According to PET-OMat-S (machine-learned potential), calomel (mercurous chloride) (remark: doubtful: it includes the strain energy of another functional's geometry) has a formation energy of -0.66 eV per atom. In the lab, it shows a formation enthalpy of -265.4 kJ/mol for Hg2Cl2 (298 K).
At the MACE-MPA-0 (machine-learned potential) level, hexagonal CrWN2 in P6_3/mmc shows a volume of 9.4 Å³ per atom.
At the PET-MAD-S 1.6 (machine-learned potential) level, hexagonal KSnPBr2 in P-6m2 (remark: without LO-TO splitting) shows a highest zone-center phonon frequency of 341 cm⁻¹.
According to MACE-MPA-0 (machine-learned potential), rhombohedral Fe2Co4SbSi in R-3m has a formation energy of -0.15 eV per atom.